Q: What does HSE06 hybrid DFT give for Eu₃SnZnTe₅ (R3m) (under biaxial strain of -1.5% in the (0001) plane)?
A: The largest single-site spin moment (m_max) is 6.966 μB.

Task: estimate the HSE06 hybrid DFT result for ScTiPt (P6̄2m).
Answer: density of electronic states g(E) within roughly 0.2 eV on either side of the Fermi level 0.377 states/eV per atom

Task: estimate the LMBJ result for orthorhombic mercuric oxide (-2.4% equibiaxial strain in (010), other strain components zero).
Answer: electron band mass 1.60 mₑ

Q: What does r2SCAN meta-GGA give for Cu3AsCl3 (Pm)?
A: The density of electronic states g(E) within roughly 0.2 eV on either side of the Fermi level is 0.100 states/eV per atom, the arithmetic mean of the Voigt and Reuss shear moduli is 14.44 GPa, the polycrystalline Young's modulus (Hill) is 37.76 GPa, the Poisson's ratio (Hill) is 0.308, the polycrystalline longitudinal elastic wave velocity vl is 3.538 km s⁻¹ and the vt (polycrystal) is 1.865 km s⁻¹.

Q: What does optB88-vdW give for CdPbAs₂ (I4̄2d)?
A: The E_f is 0.0 eV per atom.

Task: estimate the r2SCAN+rVV10 result for tritin tetroxide (Sn₃O₄) (P2₁/c).
Answer: V/N 16 Å^3/atom

Task: estimate the DFT (PBEsol) result for AlB₃NP₃ (Pm).
Answer: V/N 12 Å^3/atom

Q: What does DFT (PBEsol) give for ScCr2B6 (P6/mmm)?
A: The elastic tensor component C13 is 114.8 GPa, the elastic tensor component C33 is 419.6 GPa, the elastic tensor component C44 is 205.8 GPa, the largest single-site spin moment (m_max) is 1.437 μB, the Poisson's ratio (Hill) is 0.174 and the polycrystalline longitudinal elastic wave velocity vl is 10.43 km s⁻¹.